Simulation summary

decomposition of adsorbed SiH₂OC(CF₃)(CHC(CF₃)(O)) to adsorbed hfac and SiH₂ on Ru(0001), hfac: hexafluoroacetylacetonate; optB88-vdW//rev-vdW-DF2 (remark: not checked against measurements); reaction energy relative to isolated adsorbed species, without coadsorbate interactions: -0.04 eV
reaction Mo(PhEt)* → Mo(cyclo[C(CHCH3)CHCHCHCHCH])* + H* on Mo(111), PhEt: ethylbenzene; rev-vdW-DF2 (remark: this method puts whole depositions too far uphill); reaction energy relative to isolated adsorbed species, without coadsorbate interactions: -0.24 eV